First-principles data

r2SCAN run on NiMnBa2As2N (space group P1), uud state (remark: doubtful) finished: volume = 21.9 Å³ per atom
r2SCAN run on AgIn2AsSe2 (space group I-4m2) finished: lattice constant a = 4.274 Å, lattice constant c = 18.56 Å, density = 5.588 g/cm³, mean distance to the nearest neighbour = 2.634 Å